Calculated properties

| Compound | Space group | Case | Theory | Result |
|---|---|---|---|---|
| LaCoAl4 | Pmma | temperature: 300, doping: 20 | r2SCAN with spin-orbit coupling | inertial (conductivity) effective mass at room temperature with 10²⁰ electrons/cm³ 0.95 m₀; transport effective mass of holes for p = 10²⁰ cm⁻³ at room temperature 0.38 m₀ |
| Mg$_{2}$BaCl$_{6}$ | P-31m | - | r²SCAN | shear modulus 13 GPa; elastic modulus 35 GPa |
| eta-Hf$_{3}$N$_{2}$ | - | - | r²SCAN | net spin moment 0.0 Bohr magnetons per atom |
| CdSnSb2 | I-42d | (110) surface | r2SCAN+rVV10 | VBM depth below vacuum 4.8 eV |